Calculated properties

At the B3LYP-D4/C-PCM with 12 explicit outer waters level, [Al(C6H15NO3)(H2O)5]3+ (solvent: water) (octahedral, singlet, ligand bound by 1 alcohol O, protonated at alcohol O ×2 and amine N; ligand, in any protonation state: triethanolamine) shows a mean bond length from Al to the ligand's alcohol O of 1.822 Å, an average aluminum–water bond length of 1.924 Å, a number of hydrogen bonds accepted from the solute by outer-shell water molecules of 10 and a total number of HBs accepted from the outer solvating waters of 4.
According to ωB97X-V, the transition state of the gas-phase ligand exchange WF6 + In(CH3)3 → W(CH3)F5 + In(CH3)2F (singlet path) has a bond-breaking W···F distance of 1.91 Å, a bond order (Mayer) of the W–F bond undergoing cleavage of 0.82, a bond-breaking In···C distance of 2.24 Å, a bond order (Mayer) of the In–C bond undergoing cleavage of 0.72, a length of the forming W–C bond of 2.94 Å and a W–C Mayer bond order (forming bond) of 0.34.
According to r2SCAN, substitutional C on the Si site at the Si-core vacancy-type Frank partial in SiC (P63mc, #186) (4H polytype, Burgers vector 1/4[0001], line along ⟨11-20⟩, fault plane (0001), lowest core structure found, one defect per 12.3 Å of line) (remark: not checked against measurements) has a Fermi level above the bulk VBM at which the defect at the core changes between charge states +2 and +1 of 0.74 eV and a Fermi level above the bulk VBM at which the defect at the core changes between charge states +1 and 0 of 0.81 eV.
According to LDA on r2SCAN+rVV10 geometries, a slab model of the orthorhombic Pca21 HfO2 (100) surface (free-standing, 6 cation layers) (polar axis c, 1×2 cell, bare, doped with 1 Be for Hf and 1 O vacancy per 51 Å² cell, dopants in the middle layers) (remark: not checked against measurements; the doped film is only metastable; includes a rearrangement of a face) has a solution energy per Be from wurtzite-type (B4) BeO, precipitating monoclinic HfO2 of 2.109 eV per Be and an unsigned change in vacuum-level step relative to the undoped film of 0.14 eV.
At the RPBE on r2SCAN geometries level, yttrium on the hafnium site in HfC (Fm-3m, #225) (rich limits set by the pure elements or spontaneous vacancies, ignoring other compounds) (remark: not checked against measurements) shows a solution energy of Y under Hf-rich conditions, relative to bulk Y of 1.19 eV and a solution energy of Y under C-rich conditions, relative to bulk Y of 0.07 eV.
At the HSE06 level, amorphous indium germanium oxide (In:Ge = 5:1 in atomic ratio) with interstitial hydrogen (mean over sites, Fermi level at the conduction band minimum, against ½H2) (remark: a learned potential made the glass; not checked against measurements) shows an E_form, charge state +1 of -1.16 eV and a formation energy in charge state -1 (hydride configurations only for charge -1) of 1.46 eV.
At the r2SCAN level, an O atom (bonded to 3 In and 1 Zn; 3.84 Å from the defect) at interstitial H (charge -1; as a hydroxyl; nearest metals Zn at 2.2 Å, In at 2.3 Å, In at 2.6 Å, In at 2.8 Å and In at 3.4 Å) in amorphous In-Zn-O with In:Zn = 5:1 (remark: not checked against measurements; a learned potential made the glass; it may ionize in a larger cell; metals trap two of the electrons, and in HSE06 such forms are almost never as stable as charge +1; without the cell's charged background, about 0.2 eV higher per unit of positive charge; with the core hole its sign may differ) shows an O 1s BE shift (initial state only) vs. mean O BE of the defect-free film of -0.38 eV and an initial-state ΔBE(O 1s) vs. the same atom without the defect of -0.70 eV.
At the PBEsol level, the band of the scissor of CH2 bonded to C and Ru (mixed with the antisymmetric deformation of CH3 bonded to C; 2 modes per cell) at the reacting site after the step Ru(dmbd)(CO)3 → Ru(dmbd)(CO)2* + CO (dmbd = 2,3-dimethylbutadiene) on β-Si3N4(0001) with 6.0 NH2 and 6.0 NH per nm² (1.5 nm² cell) (remark: not checked against measurements; the product may have lower forms) shows an infrared intensity per cell for polarization perpendicular to the surface of 0.3 km/mol.
According to r2SCAN molecular dynamics, the recoil ejection of AlO from the surface of (111)-oriented aluminum with 3.6 × 10¹⁴ oxygen atoms/cm² added to its bare surface (kick along the outward normal to the group AlO as a whole with ligands that it shared with its neighbours, which has 6 Al-Al, 1 Al-O and 2 O-Al bonds to the surface and whose Al lies 0.61 Å below the highest atom, 0.83 nm² cell at 0 K, one trajectory after a recoil of 12.33 eV) has a spin magnetic moment within the atom-centered spheres of the AlO at 63.91 fs into the trajectory of 0.00 μ_B, a spin magnetic moment within the atom-centered spheres of the AlO at 77.68 fs into the trajectory of 0.00 μ_B, a spin magnetic moment within the atom-centered spheres of the AlO at 93.59 fs into the trajectory of 0.20 μ_B, a spin magnetic moment within the atom-centered spheres of the AlO at 112.84 fs into the trajectory of 0.29 μ_B, a spin magnetic moment within the atom-centered spheres of the AlO at 133.06 fs into the trajectory of 0.37 μ_B and a spin magnetic moment within the atom-centered spheres of the AlO at 152.97 fs into the trajectory of 0.38 μ_B.
At the r2SCAN+rVV10 level, the band of the O-H stretch of hydrogen-bonded OH bonded to Si (the lower in wavenumber of 2 such; one mode per cell) at the reacting site after the step O-MoCl4* + H2O → O-MoCl3(OH)* + HCl (earlier: MoCl5 binds at O-H and loses Cl as HCl) on α-cristobalite SiO2(101) slab bearing 4.9 single silanols (≡Si-OH) per square nanometer of surface (1.6 nm² cell) (remark: not checked against measurements; the product may have lower forms) shows an infrared intensity per cell for polarization perpendicular to the surface of 84 km/mol.
At the DD-PBE0 on HSE06 geometries level, the complex formed by tantalum on the zirconium site and the oxygen self-interstitial in monoclinic ZrO2 (P21/c, #14) (charge 0, spin 1/2, about C1 symmetry, nucleus: Ta with 7 O at 1.94 to 2.31 Å, part of the defect, 3.73 Å from the atom with the most spin) (remark: transition-metal guests' couplings missed their lab check; this charge is never the stable one; the isotropic part lacks core polarization) shows an anisotropic hf constant b(¹⁸¹Ta) (defined by A∥ = a + 2b) of -0.21 MHz.
According to transition-state theory on RPBE with r2SCAN+rVV10's prefactor, a lone Ti ad-atom on Ag(110) (remark: the same calculation in r2SCAN+rVV10 missed its lab check on barriers; the adatom is metastable, as it's lower once it enters or rearranges the surface; the prefactor is assumed, and may be tenfold off; only a scale, as the barrier is under 3 kT) has an atomic exchange rate per path, adatom with surface atom, at 250 °C of 3.4e+11 s⁻¹ and an atomic exchange rate per path, adatom with surface atom, at 400 °C of 6.1e+11 s⁻¹.
At the r2SCAN ΔSCF on r2SCAN+rVV10 geometries level, a Cl atom (bonded to Si; one of 2 alike) of intact adsorbed SiCl4 on AlN(10-10) with coadsorbed NH2 and H, one on each first-layer Al and N atom, respectively (coverage 1.08 per nm²) (remark: its lab check passed, but had no case like this) shows an E_B(Cl 2p3/2) (adsorbate-free surface E_vac = 0, calibrated to one experimental line) of 202.12 eV.
At the B3LYP-D4/C-PCM level, the second transition state in the aqueous cleavage of the Si-O bond of Si(CH2SiH3)(OH)2-OSiH3 (a cluster model of a low-k film or a silane's monolayer) by HF2⁻ (3 further explicit waters, etchant at 1 mol/L, associative path; at this point: Si-O breaks and H transfer) shows a Si–O distance to the leaving group of 2.319 Å and an imaginary frequency magnitude of 122 1/cm.
At the r2SCAN level, the complex formed by carbon on the oxygen site and strontium on the hafnium site in monoclinic HfO2 (P21/c, #14) (charge +2, on the O site with 3 Hf at 2.04 to 2.14 Å) (remark: such values missed their lab check, which had only other elements) shows an initial-state chemical shift of the hafnium 4f binding energy for one atom 2.8 Å from the centre of the defect, referenced to the perfect lattice of 0.15 eV, an initial-state chemical shift of the hafnium 4f binding energy for one atom 3.2 Å from the centre of the defect, referenced to the perfect lattice of 0.00 eV, an initial-state chemical shift of the hafnium 4f binding energy for one atom 3.3 Å from the centre of the defect, referenced to the perfect lattice of 0.75 eV and an initial-state chemical shift of the hafnium 4f binding energy for one atom 3.9 Å from the centre of the defect, referenced to the perfect lattice of 0.57 eV.
According to G0W0@ωB97X-D3(BJ)//ωB97X-D3(BJ), gaseous ZnH(CF3) (name: hydrido(trifluoromethyl)zinc) (remark: not checked against measurements) has a binding energy of the occupied level numbered 2 from the HOMO, degenerate sets counted once of 12.9 eV, a binding energy of the occupied level numbered 3 from the HOMO, degenerate sets counted once of 14.8 eV, a binding energy of the occupied level numbered 4 from the HOMO, degenerate sets counted once of 15.3 eV, a binding energy of the occupied level numbered 5 from the HOMO, degenerate sets counted once of 16.4 eV, a binding energy of the occupied level numbered 6 from the HOMO, degenerate sets counted once of 17.8 eV and a binding energy of the occupied level numbered 7 from the HOMO, degenerate sets counted once of 18.3 eV.
At the PBEsol on HSE06 geometries level, Sn on Ge's site next to a vacancy of Si in zinc-blende SiGe (F-43m) (an ordered alloy, charge +1, spin 1/2, about Cs symmetry, nucleus: Si with 4 Ge at 2.39 to 2.40 Å, 2.4 Å from the atom with the most spin, mean of 2 alike) (remark: sensitive to the k-mesh; the isotropic part lacks core polarization) shows a Fermi-contact hyperfine coupling a for silicon-29 of -7.40 MHz and a ²⁹Si anisotropic hyperfine parameter b (with A∥ = a + 2b) of -3.46 MHz.
At the HSE06 on r2SCAN geometries level, an In atom (bonded to 5 O; 3.92 Å from the defect) at an O vacancy holding one H (charge -1; as H on metal; the missing O was bonded to 1 In and 2 Ga; nearest metals Ga at 1.7 Å, Ga at 1.8 Å, In at 2.4 Å, Zn at 2.8 Å and Zn at 3.2 Å) in amorphous-phase InGaZnO4 (remark: such values missed their lab check, which had only other elements; a learned potential made the glass; metals trap two of the electrons, and in HSE06 such forms are almost never as stable as charge +1) shows a QCC C_Q for In-115 of 289 MHz.
At the r2SCAN ΔSCF on r2SCAN+rVV10 geometries level, a surface Zn atom (bonded to 3 O, and to C of the adsorbate; 1.2 Å below the adsorbate-free surface's top heavy atom) beside intact adsorbed acetylacetone (enol) on hydroxylated wurtzite ZnO(0001) (5.6 bridging OH/nm²) (coverage 0.92 per nm²) (remark: the slab has an unscreened polarization field; at best metastable, as a reacted form is lower; a bond of the surface opens) shows a final-state contribution to the Zn 2p3/2 core-level shift relative to the substrate peak of -0.22 eV.
At the r2SCAN level, interstitial O near the interface of HfO2/SiO2 on Si(110) (3.5 Å into the amorphous HfO2 from interface 3, the second interface of SiO2 with HfO2, bonded to 1 Hf + 1 Si at charge 0, bonded to 2 Hf + 1 Si at charge -2, Fermi level at the VBM of Si, against O2 molecules) (remark: one site in one model; the defect moves or rebonds away from this site; not checked against measurements) shows an E_form(q = 0) of 0.42 eV.
According to optB88-vdW//rev-vdW-DF2, the reaction Ru(CH3)Cp(CO)2* → Ru(CH3)(CO)2* + (Cp)* on Ru(0001) precovered with 10.1 H per nm² (1.59 nm² cell) (remark: the same calculation in rev-vdW-DF2 missed its lab check on clean surfaces' barriers; the search may have missed a lower arrangement of the layer; DFT didn't follow the whole path) has an energy barrier for the surface reaction from the adsorbed initial state of 0.73 eV and an E_a,app (from the gas-phase reactant) of -1.61 eV.
At the PBEsol ΔSCF on HSE06 geometries level, an O atom (bonded to 3 Al at 1.78 to 1.89 Å; 3.2 Å from the defect's centre; 2.8 Å into the amorphous Al2O3 from the interface at the Si face (0001) of 4H-SiC) at an O vacancy (charge 0; 2.9 Å into the amorphous Al2O3 from the interface at the Si face (0001) of 4H-SiC) in a stack of 4H-SiC(0001) with an overlayer of Al2O3 (remark: atoms' shifts narrowly missed their lab check; one small model of the interface) shows an O 1s binding energy shift relative to the average inside the defect-free amorphous Al2O3 of -0.81 eV, an O 1s binding energy shift due to initial-state effects, relative to the line averaged over the interior of the amorphous Al2O3 before the defect is introduced of -0.61 eV and a total minus initial-state O 1s BE shift, both measured from the mean line inside the amorphous Al2O3 with the defect absent of -0.20 eV.
According to r2SCAN, an In atom (bonded to 4 O and 1 H; to 5 O without the defect; 2.22 Å from the defect) at an O vacancy holding two H (charge +2; as one H on metal and a hydroxyl; the missing O was bonded to 2 In and 2 Ga; nearest metals Ga at 2.0 Å, In at 2.3 Å, Ga at 2.3 Å, In at 3.0 Å and In at 3.3 Å) in amorphous In-Ga oxide (In:Ga = 1:1) (remark: not checked against measurements; a learned potential made the glass; without the cell's charged background, about 0.2 eV higher per unit of positive charge; with the core hole its sign may differ) has an In 1s BE shift (initial state only) vs. mean In BE of the defect-free film of 0.85 eV and an initial-state ΔBE(In 1s) vs. the same atom without the defect of 0.48 eV.
According to r2SCAN, an O atom (neighbours Zn at 1.90 Å (which has 4 O), Zn at 2.02 Å (3 O), In at 2.10 Å (6 O), In at 2.37 Å (4 O); 3.08 Å from the defect) at an O vacancy holding one H (charge -1; as H on metal; the missing O was bonded to 4 Zn; nearest metals Zn at 1.9 Å, Zn at 1.9 Å, Zn at 2.0 Å, Zn at 2.5 Å and In at 3.0 Å) in amorphous In-Zn-O with In:Zn = 1:5 (remark: such values missed their lab check; a learned potential made the glass; it may ionize in a larger cell; metals trap two of the electrons, and in HSE06 such forms are almost never as stable as charge +1) has a ¹⁷O NMR quadrupolar coupling parameter C_Q of 2.91 MHz and an asymmetry η_Q of the quadrupole coupling tensor of 0.67.